Calculated properties

Calculations on BaLaRu₂Ge₂ (P4mm, tetragonal) with DFT-PBEsol yield an in-plane ρλ product of 26.58 10⁻¹⁶ Ω m², a ρ_0 × λ (∥ c) of 18.20 10⁻¹⁶ Ω m², a VRH Poisson's ratio of 0.241, an isotropic aggregate V_P of 3.385 km/s, an isotropic aggregate V_S of 1.977 km/s and a Debye temperature Θ_D from the average sound velocity of 227.6 K.
With DFT-r2SCAN, we obtain for PtAuAgZn (P4mm, tetragonal) an in-plane ρλ product of 10.12 10⁻¹⁶ Ω m² and a ρ_0 × λ (∥ c) of 11.38 10⁻¹⁶ Ω m².
With DFT-r2SCAN, we obtain for Y₂CdCu (P4/mmm, tetragonal) an in-plane ρλ product of 16.22 10⁻¹⁶ Ω m² and a ρ_0 × λ (∥ c) of 13.04 10⁻¹⁶ Ω m².
Calculations on molybdenum monoarsenide (P6̄m2, hexagonal) (-3% uniaxial deformation along [0001], cell otherwise fixed) with DFT-PBEsol yield an in-plane ρλ product of 13.13 10⁻¹⁶ Ω m², a ρ_0 × λ (∥ c) of 9.746 10⁻¹⁶ Ω m², a strain energy per atom of 19.75 meV/atom and a stress along the uniaxial loading direction (positive for tension) of -13.89 GPa.
Calculations on MoNbAl2 (P4/mmm) with DFT-PBEsol yield an in-plane ρλ product of 7.271 10⁻¹⁶ Ω m² and a ρ_0 × λ (∥ c) of 8.520 10⁻¹⁶ Ω m².
With DFT-r2SCAN, we obtain for VRu (P4/nmm) an in-plane ρλ product of 6.354 10⁻¹⁶ Ω m² and a ρ_0 × λ (∥ c) of 13.60 10⁻¹⁶ Ω m².
Calculations on PdCu (R3̄m, rhombohedral) (keeping the PdAg lattice) with r2SCAN+D3(BJ)-ATM yield an in-plane ρλ product of 7.953 10⁻¹⁶ Ω m² and a ρ_0 × λ (∥ c) of 12.45 10⁻¹⁶ Ω m².
With DFT-r2SCAN, we obtain for TiCoAl (I4mm, tetragonal) (-1.5% uniaxial deformation along [001], cell otherwise fixed) an in-plane ρλ product of 12.27 10⁻¹⁶ Ω m² and a ρ_0 × λ (∥ c) of 14.19 10⁻¹⁶ Ω m².
Calculations on CaNiCu₂ (R3m, rhombohedral) with DFT-r2SCAN yield an in-plane ρλ product of 9.858 10⁻¹⁶ Ω m² and a ρ_0 × λ (∥ c) of 23.10 10⁻¹⁶ Ω m².
Calculations on RuRh2Ga3 (P4/mmm) with DFT-PBEsol yield an in-plane ρλ product of 15.23 10⁻¹⁶ Ω m², a ρ_0 × λ (∥ c) of 17.08 10⁻¹⁶ Ω m², a VRH Poisson's ratio of 0.310, an isotropic aggregate V_P of 5.681 km/s, an isotropic aggregate V_S of 2.983 km/s and a Debye temperature Θ_D from the average sound velocity of 418.5 K.
Calculations on Au2SiSb (R-3m) (on the lattice of Au2GeSb) with DFT-r2SCAN yield an in-plane ρλ product of 8.291 10⁻¹⁶ Ω m² and a ρ_0 × λ (∥ c) of 9.496 10⁻¹⁶ Ω m².
With DFT-r2SCAN, we obtain for Mg₂NiAg (P4/mmm, tetragonal) an in-plane ρλ product of 8.414 10⁻¹⁶ Ω m² and a ρ_0 × λ (∥ c) of 9.350 10⁻¹⁶ Ω m².
Calculations on SiW (P4/nmm, tetragonal) with DFT-PBEsol yield an in-plane ρλ product of 26.17 10⁻¹⁶ Ω m² and a ρ_0 × λ (∥ c) of 25.12 10⁻¹⁶ Ω m².
Calculations on BaMgCuAs₂ (I4̄m2, tetragonal) with DFT-PBEsol yield an in-plane ρλ product of 23.04 10⁻¹⁶ Ω m², a ρ_0 × λ (∥ c) of 18.38 10⁻¹⁶ Ω m², a VRH Poisson's ratio of 0.286, an isotropic aggregate V_P of 4.011 km/s, an isotropic aggregate V_S of 2.197 km/s and a Debye temperature Θ_D from the average sound velocity of 260.1 K.
Calculations on RuCuAl4 (R-3m) with DFT-PBEsol yield an in-plane ρλ product of 9.672 10⁻¹⁶ Ω m², a ρ_0 × λ (∥ c) of 21.79 10⁻¹⁶ Ω m², a VRH Poisson's ratio of 0.314, an isotropic aggregate V_P of 6.116 km/s, an isotropic aggregate V_S of 3.185 km/s and a Debye temperature Θ_D from the average sound velocity of 419.4 K.
Calculations on Rh₂InSn (P4/mmm, tetragonal) with DFT-PBEsol yield an in-plane ρλ product of 15.43 10⁻¹⁶ Ω m², a ρ_0 × λ (∥ c) of 7.034 10⁻¹⁶ Ω m², a VRH Poisson's ratio of 0.375, an isotropic aggregate V_P of 4.579 km/s, an isotropic aggregate V_S of 2.046 km/s and a Debye temperature Θ_D from the average sound velocity of 270.1 K.